In2GaBP4 [Pmm2], on the lattice of In2GaBAs4 / r2SCAN meta-GGA / mean nearest-neighbor separation: 2.313 Å / average P-site bond length (first coordination sphere): 2.342 Å
CaMgAgY [F$\bar{4}$3m], +3.6% uniaxial strain along [110] / optB88-vdW / density of states within about 0.2 eV of the Fermi energy: 0.739 states/eV per atom / Fermi velocity averaged over the Fermi surface: 3.941 10⁵ m/s / energy relative to the unstrained structure: 6.573 meV per atom / σ (uniaxial, tension positive): 2.320 GPa
Cu$_2$AuIn [P4/mmm] / PET-OMat-S (machine-learned potential) / volume per atom: 15.8 A^3/atom
HfTi$_2$SiO$_8$ [Cmm2] / DFT-LDA (remark: doubtful: it includes the strain energy of another functional's geometry) / E$_f$: -3.42 eV per atom
Nb2Ga [I4/mmm] / DFT (PBEsol) / calculated electronic band gap: 0.00 eV
MgSiPAs [I2$_1$2$_1$2$_1$] / PET-MAD-S 1.6 (machine-learned potential) (remark: without LO-TO splitting) / highest Γ-point phonon frequency: 451 cm-1
GaAl$_2$BAs$_4$ [P3m1] / DFT-LDA / wavenumber of the lowest-lying optical phonon at the Brillouin zone centre (negative if imaginary): 51.80 cm-1
ordered Si$_{0.5}$Sn$_{0.375}$Ge$_{0.125}$ [P1] / HSE06 hybrid DFT / calculated density: 4.442 g/cm^3 / mean nearest-neighbor separation: 2.456 Å / a-axis length: 5.889 Å / b-axis length: 5.892 Å / lattice constant c: 7.131 Å / mean Ge–neighbor distance (4 nearest neighbors): 2.547 Å
ordered Sn$_{0.125}$Ge$_{0.625}$Si$_{0.25}$ [Cmm2], +3% biaxial strain in the (001) plane / PET-OMat-S (machine-learned potential) / energy relative to the unstrained structure: 13.81 meV per atom / avg. in-plane stress (+ = tension): 2.856 GPa
beta-Ga2O3 [C2/m], +3% biaxial strain in the (010) plane / rVV10 / energy relative to the unstrained structure: 17.99 meV per atom / avg. in-plane stress (+ = tension): 8.943 GPa
Nb$_5$Mo [P4/mmm] / vdW-DF2 / volume per atom: 18.8 A^3/atom
AgPd [P3m1] / DFT (PBEsol) / density of states within about 0.2 eV of the Fermi energy: 0.750 states/eV per atom / Fermi velocity averaged over the Fermi surface: 4.285 10⁵ m/s / polarization-averaged intraband plasma energy: 5.740 eV / basal-plane Drude plasma energy ħω_p: 6.102 eV / bare c-axis plasma frequency ω$_p$,c: 4.938 eV / orientation-averaged ρλ product: 9.080 10⁻¹⁶ Ω m²
B20 PtAl, +0.75% shear strain between [110] and [001] / DFT (PBEsol) / density of states within about 0.2 eV of the Fermi energy: 0.202 states/eV per atom / energy relative to the unstrained structure: 0.200 meV per atom / shear stress component: 0.589 GPa
Ca6HfO8 [Fm-3m] / DFT (PBEsol) / E$_f$: -3.16 eV per atom
In$_4$NAs$_2$P [R3m] / PET-OMAD-S (machine-learned potential) / E$_f$: 0.00 eV per atom
MgZn$_2$O$_3$ [I4/mmm], -0.8% biaxial strain in the (001) plane / PET-MAD-S 1.6 (machine-learned potential) / directionally averaged lattice thermal conductivity κ$_L$ at 300 K: 14.18 W/m·K / lattice thermal conductivity perpendicular to the c axis at 300 K: 15.68 W/m·K / directionally averaged lattice thermal conductivity at 300 K without isotope scattering: 14.45 W/m·K
Al$_2$SiS [I$\bar{4}$2d], +2% uniaxial strain along [100] / PBE0 / calculated electronic band gap: 2.40 eV
rhombohedral Ag6Au2Te3Se [R3, no. 146] / HSE06 hybrid DFT / volume per atom: 25.0 A^3/atom
Zr$_3$Te [Pm$\bar{3}$m] / r²SCAN+SOC (remark: doubtful) / Fermi velocity averaged over the Fermi surface: 3.563 10⁵ m/s
ordered Sc$_{0.25}$In$_{0.25}$Al$_{0.5}$N [C2/m], at 2 GPa / DFT (PBEsol) / wavenumber of the lowest-lying optical phonon at the Brillouin zone centre (negative if imaginary): 165.8 cm-1 / directionally averaged lattice thermal conductivity κ$_L$ at 300 K: 13.32 W/m·K / directionally averaged lattice thermal conductivity at 300 K without isotope scattering: 13.33 W/m·K
Ba$_2$Sc$_2$O$_5$ [C2/m], on the lattice of Ba2In2O5 / DFT (PBEsol) / low-frequency dielectric constant: 19.7
RbKSe$_5$ [Cm] / PET-OMat-S (machine-learned potential) (remark: without LO-TO splitting) / highest Γ-point phonon frequency: 241 cm-1
C16 Zr$_2$Ni [I4/mcm], +2.25% uniaxial strain along [110] / EAM (force field) / energy relative to the unstrained structure: 3.532 meV per atom / σ (uniaxial, tension positive): 2.771 GPa
Ti$_2$GeSi$_2$ [Immm] / HSE06 hybrid DFT / calculated electronic band gap: 0.00 eV